[ωB97M-V/SMD//B3LYP-D4] the intermediate in the aqueous cleavage of the Si-Si bond of Si(OSiH3)2(SiH3)-SiH3 (a cluster model of silicon under its native oxide) by water, 3 further explicit waters, in pure water, direct path with no adduct; at this point: with the bond broken and a new group on the center: charge of the central Si in Knizia's intrinsic atomic orbital scheme = 1.52 e, intrinsic atomic orbital (IAO) charge of the departing silicon = -0.22 e
[HSE06 on r2SCAN+rVV10 geometries] magnesium-doped ZrO2 in the polar Pca2_1 phase, Mg on 3.12% of cation sites with compensating V_O on 1.56% of O sites, 0% biaxial strain relative to the polar phase's (001) plane, lowest-energy orientation for this phase, one Zr31MgO63 SQS cell (remark: not checked against measurements): energy relative to the polar orthorhombic Pca2_1 film = 0.0 meV per formula unit
[ωB97M-V//ωB97X-D3(BJ)] gas-phase dissociative ionization e⁻ + Ru(CO)4(SMe2) → Ru(CO)4 + Me2S⁺ + 2 e⁻ (remark: not checked against measurements): 0 K thermochemical limit for the reaction = 9.63 eV
[PBE0-D3(BJ)//ωB97X-D3(BJ)] gaseous SnF(NH2), name: amidofluorotin (remark: not checked against measurements): IP_vert = 9.76 eV, first adiabatic ionization energy = 8.99 eV, electron affinity at the fixed neutral geometry = 0.29 eV, EA_ad = 0.59 eV, vertical detachment energy of the anion = 1.12 eV
[B2GP-PLYP-D3(BJ)//ωB97X-D3(BJ)] gaseous ZrCpCl, name: chloro(cyclopentadienyl)zirconium (remark: not checked against measurements): IP_vert = 6.34 eV, first adiabatic ionization energy = 6.32 eV, electron affinity at the fixed neutral geometry = 0.63 eV
[r2SCAN+rVV10] α-cristobalite SiO2(101) with 4.9 single silanols per nm², band of the Hf-O stretch of O bonded to C and Hf (2 modes per cell) at the reacting site after the step O-H* + Hf(OMe)4 → O-Hf(OMe)3* + MeOH, 1.6 nm² cell (remark: the product may have lower forms): average length of the stretching bonds = 1.954 Å, longitudinal interatomic force constant (Cartesian IFC) of the bond = 20.4 eV/Å²
[ωB97M-V//PBE0-D3(BJ)] gas-phase reaction RuCl2(CO)3 → RuCl2(CO)2 + CO (remark: not checked against measurements): ΔH_r(T = 298 K) = 122.4 kJ/mol
[transition-state theory on rev-vdW-DF2//r2SCAN+rVV10] mixed OH- and H-terminated Si(100)-(2×1), one of each on every dimer, OH all on one side of the dimer row, reaction O-H* + MoO2Cl2 → O-MoO2Cl* + HCl (first ligand exchange), 1.18 nm² supercell (remark: r2SCAN+rVV10 missed its lab check on barriers): log10(rate/s⁻¹) per free site from the gas at 1 Torr, 100 °C = 2.6, log10(rate/s⁻¹) per free site from the gas at 1 Torr, 200 °C = 2.0, log10(rate/s⁻¹) per free site from the gas at 1 Torr, 300 °C = 1.7, log10(rate/s⁻¹) per free site from the gas at 1 Torr, 400 °C = 1.5, log10 k (s⁻¹) for barrier crossing from the adsorbed state, 100 °C = 5.2, log10 k (s⁻¹) for barrier crossing from the adsorbed state, 200 °C = 6.8
[harmonic transition-state theory on rev-vdW-DF2] elementary step RhH(PF3)2* + * → Rh(PF3)2* + H* on Rh(111) (remark: this method missed its lab check on barriers; a bond is so stretched that an adsorbate may be little more than its pieces; a ligand is bound by another atom than usual): log10(k_f/s⁻¹) at 200 °C = 11.9, log10(k_f/s⁻¹) at 300 °C = 12.1, log10(k_f/s⁻¹) at 400 °C = 12.2
[TASK] undercoordinated Si site (three C neighbors, one dangling bond) to which O has been added near the boundary between SiO2 and the polar planes of 4H-SiC, interface 1 (SiO2 on the silicon face, (0001), of 4H-SiC), 0.8 Å into the 4H-SiC (remark: one site in one model; one charge is only metastable; a lower structure may be missing; the passivant also bonds to other atoms; the same calculation in HSE06 missed its lab check): thermodynamic transition level ε(0/-1) relative to the 4H-SiC valence band maximum = -0.20 eV
[r2SCAN with semicore states] amorphous In-Ga-Zn oxide (In:Ga:Zn = 3:2:1), O atom (bonded to 1 In and 2 Ga at 1.88 to 2.11 Å), defect-free, quenched sample 2 (remark: such values missed their lab check; a learned potential made the glass): C_Q (e²qQ/h) of ¹⁷O = 4.42 MHz
[transition-state theory on r2SCAN+rVV10] amorphous HfO2 surface bearing 6.7 OH groups per nm², HfCl4 adsorbed on a full inhibitor layer of butylphosphonic acid (bound by BuPO3H2 + OH* → PC4H10O3* + H2O; 3.3 per nm²), surface cell area 1.19 nm² (remark: not checked against measurements; it binds more strongly between the inhibitors; one patch of a glass that a learned potential made; rates may be too high at low temperature; with estimated vibrations): Arrhenius desorption activation energy of the intact molecule at 250 °C = 1.23 eV, log10 of the prefactor of molecular desorption in s⁻¹ at 250 °C = 17.5, log10 of the rate constant for non-dissociative desorption in s⁻¹ at 150 °C = 2.8, log10 of the rate constant for non-dissociative desorption in s⁻¹ at 250 °C = 5.6, log10 of the rate constant for non-dissociative desorption in s⁻¹ at 350 °C = 7.5
[optB88-vdW//rev-vdW-DF2] MoOBr3* on the Si-terminated hexagonal MoSi2(10-11) surface (remark: the same calculation in rev-vdW-DF2 missed its lab check; the surface itself rearranges; some starts fell apart, so it may be short-lived): energy of adsorption (negative = exothermic) = -3.42 eV, formation energy (reference phases: Mo(s), HBr(g), H2O(g), H2(g)) = -4.44 eV
[PBEsol on r2SCAN geometries] Mo (Im-3m), slip by 1/2[1-11] on (110), under 3% compressive strain along the plane's normal, counting the work against that constant stress (remark: not checked against measurements): unstable stacking fault energy γ_usf with relaxation only normal to the slip plane = 1709 mJ/m²
[scalar-relativistic r2SCAN] H–Ag pair (neutral atoms, isolated), lowest-energy state found, ratio of the interatomic potential to the unscreened nuclear repulsion (remark: not checked against measurements): screening function at an interatomic distance of 0.25 Å = 0.228, screening function at an interatomic distance of 0.3 Å = 0.186, screening function at an interatomic distance of 0.35 Å = 0.151, screening function at an interatomic distance of 0.4 Å = 0.122, screening function at an interatomic distance of 0.45 Å = 0.0976, screening function at an interatomic distance of 0.5 Å = 0.0780
[r2SCAN+rVV10 on r2SCAN geometries] an extra Bi atom in amorphous Si3N4, charge 0, mean over cells' lowest sites (remark: not checked against measurements; a learned potential made the glass; the guest binds to a flaw of the glass in some cells; charge or spin leaves the guest in some cells): E_sol vs. bulk Bi = 3.60 eV, insertion energy relative to an isolated Bi atom = 1.05 eV